Calculated properties

formula; symmetry; case; functional; remark; result
Ca2Pd2Bi; C2/c; -; MS-PBEl; doubtful: it includes the strain energy of another functional's geometry; formation energy -0.73 eV per atom
rhombohedral Nb2WMo4; R3m; vanadium atom occupying a molybdenum lattice site (next to 4 Mo and 4 Nb), 1 in 16; r²SCAN; -; "lattice constant a 4.503 Å; lattice constant c 19.34 Å; mean distance from the doped site to its 8 nearest neighbours 2.742 Å; change in volume per atom -0.492 %"
rhombohedral Y5Hf3As8; R-3m; antimony atom occupying an arsenic lattice site (next to 3 Hf and 3 Y), 1 in 16; r²SCAN; -; substitution energy 1.23 eV
MgLaPd2Al; P4/nmm; (100) surface, 12.8 Å film; HISS; -; calculated band gap 0.00 eV